DFT-PBEsol gives CuAgTl2Sn4P8 [C2] a mean Cu–neighbor distance (4 nearest neighbors) of 2.292 Å and a mean Ag–neighbor distance (4 nearest neighbors) of 2.429 Å.

DFT-r2SCAN predicts that GaAl2N3 [Cmc21] has a volume of 10.7 Å3/atom.

DFT-r2SCAN predicts that TaNbO5 [P-1] (remark: doubtful: it includes the strain energy of another functional's geometry) has an enthalpy of mixing ΔH_mix from the C2/c end members Nb2O5 and Ta2O5 of 1.607 meV/atom.

HSE06@PBE predicts that the (110) surface plane of zinc-blende aluminum phosphide [F-43m] (3.9 Å thick) has an ionization potential (IP) of 6.56 eV.

PET-OMAD-S (machine-learned potential) predicts that ordered InP0.6Sb0.4 [R3m] has a volume of 28.8 Å3/atom.

revPBE predicts that the (001) surface plane of monoclinic lanthanum tantalate (3.8 Å thick) (remark: doubtful: it includes the strain energy of another functional's geometry) has a specific surface energy of 0.49 J m⁻².

SevenNet-0 (machine-learned potential) predicts that Ti2InN3 [P-3m1] has an E_form of -0.99 eV atom⁻¹.

WC predicts that the (010) surface plane of Fe3Pd [Cmmm] (4.2 Å thick) has a net magnetization of 2.24 Bohr magnetons per atom.

DFT-r2SCAN gives Fe2SbAsS2 [P2_1] an electron effective mass m* of 4.34 m_e.

SevenNet-0 (machine-learned potential) predicts that Ba2PbAs2O8 [P1] has a volume of 16.9 Å3/atom.

DFT (LDA) predicts that Si substituting for N in H4NF [P63mc] (1 in 6) has a lattice parameter a of 4.406 Å, a unit-cell edge length c of 7.448 Å, an average distance from the dopant site to its 4 nearest neighbors of 1.569 Å and a lattice volume change on a per-atom basis of 9.010 %.

DFT-HSE06 predicts that the Ti_{V} defect in TaVO5 [Pnma] (1-in-4 replacement) has a calculated HOMO-LUMO gap of 0.000 eV, a net spin magnetisation per cell of 0.998 μ_B and a largest atomic spin magnetic moment of 0.189 μ_B.

DFT (LDA) predicts that BaGa4Sn [P3m1] (remark: doubtful: it includes the strain energy of another functional's geometry) has an E_form of -0.33 eV atom⁻¹.

DFT-PBE predicts that the (100) surface plane of Zr2Au [I4/mmm] (6.6 Å thick) has an average DOS within approximately ±0.2 eV of the Fermi level of 1.240 states/eV per atom.

TPSS gives a neutral Ga vacancy (site 2 of 3) in GaAlN2 [Cm] (24-atom cell, from the pure elements) (remark: doubtful: it includes the strain energy of another functional's geometry) a defect formation energy of 7.11 eV.

DFT-PBEsol predicts that a neutral Zr-on-V antisite in C15 ZrV2 [Fd-3m] (24-atom cell, Zr-rich) has a defect formation energy of 0.66 eV.

DFT-PBEsol predicts that ordered Mg0.5Zn0.5S0.75Se0.25 [P3m1] has a calculated largest spacing between adjacent energy levels near the Fermi level of 1.950 eV and a calculated HOMO-LUMO gap of 1.950 eV.

r2SCAN+rVV10 predicts that the (001) surface of MoPt2 [Immm] (12.4 Å film) has a WF of 5.63 eV.

DFT-PBEsol predicts that ordered Hf0.5Ti0.5O2 [Pmmm] has a volume of 11.4 Å3/atom.

When undoped Zr3N4 (cubic (c-Zr3N4), I-43d) is measured, the band gap is 1.6 eV. RPBE predicts that the neutral Cu_{i} defect in Zr3N4 (zirconium(IV) nitride) [I4_1/amd] (calculated in a cell of 28 atoms) has a calculated largest spacing between adjacent energy levels near the Fermi level of 0.599 eV and a calculated HOMO-LUMO gap of 0.000 eV.

PBE0@PBE gives a (11-20) film of BAlN2 (about 9 Å thick (on the ordered crystal's own axes), with Sb for the outermost Al) an electron affinity (EA) of 1.13 eV.

DFT-PBEsol gives the (010) surface of IrCu3Al5 [Imm2] (19.5 Å film) a specific surface energy of 1.22 J m⁻².

DFT-PBEsol gives As2CrO6 [P-31m] (remark: doubtful) a spin polarisation of the electronic states near the Fermi level of 46.56 % and a largest atomic spin magnetic moment of 3.386 μ_B.

PET-MAD-S 1.6 (machine-learned potential) predicts that SnSi2C3 [Imm2] has an elastic-constant Debye temperature T_D of 785.9 K.

rev-vdW-DF2 predicts that a neutral W vacancy (site 2 of 2) in NbW2MoSe8 [Pmm2] (24-atom cell) has an average DOS within approximately ±0.4 eV of the Fermi level of 0.634 states/eV per atom.

WC gives the (010) surface plane of gamma-tellurium dioxide [P2_12_12_1] (10.2 Å thick) an electron affinity (EA) of 2.97 eV.

Measurements on the (001) surface of Fe (Im-3m) find a work function of 4.4 eV ((001) face, approximate value). DFT (LDA) predicts that the (001) surface plane of bcc iron [Im-3m] (5.7 Å thick) has a WF of 4.35 eV.

PBE+D3(BJ) gives AlNbAs2Br2 [Pm] (remark: doubtful: the gap is so narrow that the bands may be inverted) an electron effective mass m* of 0.49 m_e.

PBE+D3 gives Sb substituting for Bi in Na3Bi [Fm-3m] (1 in 8) a substitutional energy of -0.17 eV.

DFT-PBEsol predicts that the neutral V_{Ta} defect in Ta2BP [R-3m] (pure-element reservoirs, 28-atom supercell) has a defect formation energy of 4.12 eV.

DFT-PBEsol gives the neutral Mo_{Ru} defect in MoRu [P-6m2] (biaxially strained by +1.2% in the (0001) plane, supercell of 36 atoms, molybdenum-rich) a defect formation energy of 0.87 eV.

SevenNet-l3i5 (machine-learned potential) predicts that Ga2AlAsSb2 [P3m1] has a volume of 27.8 Å3/atom.